Simulation summary

With MACE-MPA-0 (machine-learned potential), we obtain for rhombohedral Sn4P7N (R3) (remark: doubtful: the cell and its end members may not have kept one structure) an energy of mixing from SnN2 and SnP2 in the Pa-3 structure of 20.35 meV/atom.